1. C-type Sc2O3, vanadium incorporated on the Sc sublattice, 24d site, 6-fold O coordination, mean distance 2.12 Å: r2SCAN meta-GGA distance from the V atom to its nearest neighbour, O (charge +1) 1.90 Å, displacement of the V atom from the lattice site (charge +1) 0.02 Å, distance from the V atom to its nearest neighbour, O (charge -1) 2.11 Å, displacement of the V atom from the lattice site (charge -1) 0.02 Å
2. normal spinel MgAl2O4, vanadium incorporated on the Mg sublattice: HSE06 hybrid DFT distance from the V atom to its nearest neighbour, O (charge +3) 1.71 Å, displacement of the V atom from the lattice site (charge +3) 0.01 Å, distance from the V atom to its nearest neighbour, O (charge +2) 1.79 Å, displacement of the V atom from the lattice site (charge +2) 0.00 Å, distance from the V atom to its nearest neighbour, O (charge +1) 1.89 Å, displacement of the V atom from the lattice site (charge +1) 0.00 Å